Simulation summary

With ωB97M-V//ωB97X-D3(BJ), we obtain for SbHF⁻(g) → SbH(g) + F⁻(g) (remark: not checked against measurements) a dissociation energy at 0 K of 2.26 eV.
With ωB97M-V//ωB97X-D3(BJ), we obtain for the gas-phase dissociation Ir(C5Me5)(CO)2⁺ → Ir(CO)2 + C5Me5⁺ (remark: not checked against measurements) a dissociation energy at 0 K of 4.26 eV.
With ωB97M-V//ωB97X-D3(BJ), we obtain for O atom loss from the rearranged gas-phase PbOCl⁺ ion to give PbCl⁺ (remark: not checked against measurements) a dissociation energy at 0 K of 1.73 eV.
Calculations on the gas-phase dissociation Al(vinyl)2⁺ → Al(vinyl)⁺ + C2H3 with ωB97M-V//ωB97X-D3(BJ) (remark: not checked against measurements) yield a dissociation energy at 0 K of 3.80 eV.
Calculations on the gas-phase dissociation Ag(OH)⁺ → Ag + OH⁺ with ωB97M-V//ωB97X-D3(BJ) (remark: not checked against measurements) yield a dissociation energy at 0 K of 6.62 eV.
With ωB97M-V//ωB97X-D3(BJ), we obtain for the reaction GeH3I⁺(g) → GeH3(g) + I⁺(g) (remark: not checked against measurements) a dissociation energy at 0 K of 3.84 eV.
With ωB97M-V//ωB97X-D3(BJ), we obtain for the reaction TiClBr⁺(g) → TiBr(g) + Cl⁺(g) (remark: not checked against measurements) a dissociation energy at 0 K of 9.88 eV.
With ωB97M-V//ωB97X-D3(BJ), we obtain for the gas-phase dissociation SnF2I⁺ → SnF2⁺ + I (remark: not checked against measurements) a dissociation energy at 0 K of 2.53 eV.